First-principles data

r²SCAN predicts that a Zn atom (bonded to 4 O; 3.12 Å from the defect) at an O vacancy (charge 0; the missing O was bonded to 2 Ga and 1 Zn; nearest metals Ga at 1.3 Å, Ga at 1.5 Å, Zn at 2.6 Å, Zn at 3.1 Å and Zn at 3.1 Å) in Ga-Zn-O in the amorphous phase (Ga:Zn at. ratio 1:5) (remark: such values missed their lab check; a learned potential made the glass) has a nuclear quadrupole coupling constant C_Q of ⁶⁷Zn of -19.5 MHz and an EFG asymmetry parameter η of 0.61.

HSE06 predicts that the oxygen vacancy near the interface between amorphous Al2O3 and ZnO(11-20) (3.9 Å deep in ZnO, measured from interface 2, 4-fold coordinated by Zn) (remark: one site in one model) has a total spin moment in charge state 0 of 0.00 Bohr magnetons and a d_min(Zn–Zn) across the vacancy, q = 0 of 2.83 Å.

r2SCAN+rVV10 predicts that Cu-site Zr at the Al-terminated θ-CuAl2(001)–BLG coincidence interface (substituting for Cu 0.5 Å from the interface plane, one solute atom per 1.08 nm², matched at 3:20 surface cells, rotated by 15°, graphene strained by 3.5% and -0.4%) (remark: not checked against measurements; an idealized interface, with no sites tried inside the graphene; the boundary rebuilt around the solute; the solute relaxes over 1 Å off that site) has a solute segregation energy, referenced to a substitutional site in bulk CuAl2 (negative values favour segregation) of -1.42 eV.

r2SCAN+rVV10//rev-vdW-DF2 predicts that WO2 adsorbed on Si-terminated tetragonal WSi2(112) precovered with 12.9 O per nm² (1.24 nm² cell) (remark: the same calculation in rev-vdW-DF2 missed its lab check on clean surfaces; the surface itself rearranges; the layer rearranges into a higher form than its reference, and a lower one may exist; may include a further rebuilding of the surface; the clean surface was searched harder than the layer) has a change in adsorption energy relative to the clean surface (positive = weaker binding) of 1.20 eV.

HSE06 gives a near-interface Ge dangling-bond defect backed by one Ge and two Si at SiO2 on relaxed Si0.25Ge0.75(001) (1.4 Å into the Si0.25Ge0.75 from interface 1, total charge 0, reaction: Ge-H → bare Ge + H in a nearby bond) (remark: one path at one site in one model; this method missed its lab check) an energy difference between final and initial states, E_f − Ei of 1.58 eV.

RPBE//rev-vdW-DF2 gives the reaction Ir(cyclo[CH2CHCHCHCHCH])(EtCp)* → Ir(EtCp)* + cyclo[CH2CHCHCHCHCH]* on Ir(100) (remark: an adsorbate's ring lies on the surface, and has nearly left its metal) a forward barrier Ea,fwd, referenced to the adsorbed reactant of 0.98 eV.

r2SCAN+rVV10 predicts that the band of the bend of CH bonded to two C and Ru (mixed with the C-C stretch of CH bonded to two C and Ru; the 4th highest in wavenumber of 6 such; 2 modes per cell) at the reacting site after the step RuCp2 → Ru(C5H5)* + C5H5* on Mo(110) with no preadsorbed species (computational cell 1.1 nm² in area) (remark: such values missed their lab check in r2SCAN+rVV10; the product may have lower forms) has an ω_harm (intensity-weighted mean) of 1019 cm⁻¹ and a harmonic freq. (deuterated, H → D) of 778 cm⁻¹.

r²SCAN predicts that an In atom (bonded to 6 O at 2.06 to 2.37 Å) (the higher in coupling of 2 such) in In-Ga-O in the amorphous phase (In:Ga at. ratio 2:1) (non-defective cell, melt-quench realization 4) (remark: such values missed their lab check, which had only other elements; a learned potential made the glass) has a QCC C_Q for In-115 of 308 MHz and an EFG asymmetry parameter η of 0.81.

rev-vdW-DF2 gives Cu(Me-amd) adsorbed on Al-terminated θ-CuAl2(001) precovered with 16.4 H per nm² (1.46 nm² cell, Me-amd: N,N'-dimethylacetamidinate) (remark: the surface itself rearranges; the layer rearranges into a higher form than its reference, and a lower one may exist; an adsorbed state may be short-lived; it may split as it lands; the search may have missed a lower arrangement of the layer; may include a further rebuilding of the surface) a shortest Cu–Al bond length between adsorbate and surface of 2.38 Å, a shortest adsorbate-surface Cu-Cu bond length of 2.50 Å, a shortest N–Al bond length between adsorbate and surface of 2.00 Å, a largest C-N bond length inside the adsorbate of 1.48 Å, a C-C bond length of the adsorbed species of 1.50 Å and an intramolecular Cu–N bond length of the adsorbed species of 2.10 Å.

collision-limit rate theory on PBE0-D3(BJ)//ωB97X-D3(BJ) predicts that the bimolecular gas-phase exchange AlF3 + In(CH3)3 → Al(CH3)F2 + In(CH3)2F (remark: not checked against measurements; no saddle was found, and the real rate may be far lower; the pair may be trapped as a complex) has a decadic logarithm of an upper limit on the reaction rate constant in cm³ per molecule per second at 100 °C in the high-pressure limit of -14.7, a decadic logarithm of an upper limit on the reaction rate constant in cm³ per molecule per second at 200 °C in the high-pressure limit of -13.4, a decadic logarithm of an upper limit on the reaction rate constant in cm³ per molecule per second at 300 °C in the high-pressure limit of -12.6 and a decadic logarithm of an upper limit on the reaction rate constant in cm³ per molecule per second at 400 °C in the high-pressure limit of -12.1.

LAK on r2SCAN geometries gives In2O3 (cubic, Ia-3) with a substitutional Mo content of 4.8×10²⁰/cm³ (1.56% of In lattice sites) (dopants: neutral and periodic, site neighbors: 6 O, lattice: undoped r2SCAN, site symmetry: -3, SOC: off) (remark: not checked against measurements; another form is close in energy, and other methods may prefer it; one dopant per cell can't show mixed charge states; dopant states pin the Fermi level, so the carrier count is an estimate) a number of conduction electrons per impurity atom of 0.29.

r2SCAN+rVV10 predicts that a C atom (in C5H9O2; bonded to H and 2 C) of reacted acetylacetone (enol) (turned into C5H9O2 (with H from the slab, on Si)) on low (α) cristobalite SiO2(101) with 4.9 Si-H per nm² (surface concentration Γ = 0.61 nm⁻²) (remark: other products may be lower) has a carbon–hydrogen bond length of 1.08 Å, a shortest C–C bond length of 1.34 Å, an upper end of the C–C bond-length range of 1.50 Å and a height h above the top non-H atom of the adsorbate-free slab of 3.1 Å.